Calculated properties

Crystal  Space group  System  Method  Result
Nb2Sn (001) surface  I4/mmm, No. 139  4.5 Å thin film  r2SCAN  electronic density of states near the Fermi level (within about 0.2 eV) 1.209 states/eV per atom
ordered MgZr0.5Ti0.5 (110) surface  P4mm, No. 99  6.3 Å thin film  r2SCAN  average nearest-neighbour interatomic distance 2.898 angstrom; film thickness t from the outermost nuclear positions 4.431 angstrom; minimum interatomic distance 2.651 angstrom
HfTaSe2Te2  P2/m, No. 10  -  HSE06+D3(BJ)  electronic density of states near the Fermi level (within about 0.2 eV) 0.358 states/eV per atom
Ag3CuIn4Te8  P-4, No. 81  -  HSE06  theoretical largest spacing between adjacent energy levels near the Fermi level 0.979 eV; theoretical E_LUMO − E_HOMO 0.979 eV